Calculated properties

Compound; System; Functional; Remark; Difference in gas-referenced transition-state energy between the covered and clean surfaces (covered − clean) [eV]
MoH2Cp2* → MoH2(Cp)* + (Cp)* on Mo(110) precovered with 6.8 O per nm²; lateral cell area: 1.75 nm²; r2SCAN+rVV10//rev-vdW-DF2; "the same calculation in rev-vdW-DF2 missed its lab check on clean surfaces' barriers; the clean surface was searched harder than the layer"; 0.68
Si2H6* → SiH3SiH2* + H* step on Co/Si-terminated CoSi(100) carrying 3.2 preadsorbed N,N'-dimethylacetamidinate (Me-amd) ligands per nm²; 1.56 nm² cell, Me-amd: N,N'-dimethylacetamidinate; r2SCAN+rVV10//rev-vdW-DF2; "the same calculation in rev-vdW-DF2 missed its lab check on clean surfaces' barriers; the layer has a lower arrangement that the search missed; the slab's lower magnetic state isn't used; the clean surface's cell may differ in width"; 1.21
reaction Rh(acac)(cod)* + O* → Rh(cyclo[CCH2CH2CHCHCH2CH2CH])(acac)* + OH* on Rh(211) precovered with 7.9 O per nm²; 1.78 nm² cell, acac: acetylacetonate, cod: 1,5-cyclooctadiene; RPBE//rev-vdW-DF2; "the barrier may be too high, as the path starts above the reactants' lowest state; the layer rearranges into a higher form than its reference, and a lower one may exist; the clean surface was searched harder than the layer; it binds differently on the clean surface; the clean surface's cell may differ in width"; 3.81
NH3* → NH2* + H* on Ir(211) at a MeCp precoverage of 1.6 nm⁻²; lateral cell area: 1.82 nm²; rev-vdW-DF2; "this method missed its lab check on clean surfaces' barriers; the clean surface's cell may differ in width"; 0.31
the reaction CH3OH* → CH3O* + H* on Ru(0001) precovered with 5.9 C2H5 per nm²; 1.02 nm² cell; RPBE//rev-vdW-DF2; it binds differently on the clean surface; 0.90
reaction Cu(iPr-amd)* + H* → Cu* + HiPr-amd* on Al-terminated θ-CuAl2(001) precovered with 16.4 H per nm²; 1.83 nm² cell, HiPr-amd: N,N'-diisopropylacetamidine, iPr-amd: N,N'-diisopropylacetamidinate; optB88-vdW//rev-vdW-DF2; "the same calculation in rev-vdW-DF2 missed its lab check on clean surfaces' barriers; the barrier may be too high, as the path starts above the reactants' lowest state; the surface itself rearranges; the layer rearranges into a higher form than its reference, and a lower one may exist; may include a further rebuilding of the surface; the clean surface's value is doubtful; the barrier may be too low, as DFT didn't follow the whole path; the clean surface's cell may differ in width"; 1.15
reaction Ru(Me-amd)2(CO)2* → Ru(Me-amd)(CO)2* + Me-amd* on Al-terminated RuAl(100) precovered with 2.5 CH3 per nm²; 1.61 nm² cell, Me-amd: N,N'-dimethylacetamidinate; optB88-vdW//rev-vdW-DF2; "the same calculation in rev-vdW-DF2 missed its lab check on clean surfaces' barriers; the barrier may be far too high, as the path may not begin at the reactant's lowest pose; the clean surface was searched harder than the layer; DFT didn't follow the whole path; the clean surface's value is doubtful; it binds differently on the clean surface"; -0.75
Ti(N(CH3)2)4* → Ti(N(CH3)2)3* + N(CH3)2* on Si-terminated C54-TiSi2(111) with 5.5 I nm⁻² preadsorbed; lateral cell area: 1.82 nm²; optB88-vdW//rev-vdW-DF2; "the same calculation in rev-vdW-DF2 missed its lab check on clean surfaces' barriers; the barrier may be too high, as the path starts above the reactants' lowest state; the layer rearranges into a higher form than its reference, and a lower one may exist; the clean surface was searched harder than the layer; it binds differently on the clean surface"; 1.03
elementary step SiH2I2* → SiH2I* + I* on tetragonal MoSi2(112) (Si termination) with CO pre-adsorbed at 9.7 per nm²; lateral cell area: 1.24 nm²; rev-vdW-DF2; "this method missed its lab check on clean surfaces' barriers; the layer has a lower arrangement that the search missed; the barrier may be too high, as the path starts above the reactants' lowest state; the surface itself rearranges; counts from the reactant's rearranged layer; the top may be too high, as its layer is in a higher form than the reactant's; may include a further rebuilding of the surface; it binds differently on the clean surface"; 1.87
surface step Si2H6* + Cl* → SiH3SiH2* + HCl* on the Ni/Si-terminated NiSi(111) surface at a preadsorbed Cl coverage of 6.9 nm⁻²; lateral cell area: 1.16 nm²; rev-vdW-DF2; "this method missed its lab check on clean surfaces' barriers; the surface itself rearranges; it binds differently on the clean surface"; 0.76
AlH(CH3)2* → AlH(CH3)* + CH3* over NiAl(110) terminated by Al and Ni, acac precoverage 2.4 nm⁻²; 1.64 nm² cell, acac: acetylacetonate; optB88-vdW//rev-vdW-DF2; "the same calculation in rev-vdW-DF2 missed its lab check on clean surfaces' barriers; the clean surface's cell may differ in width"; 0.09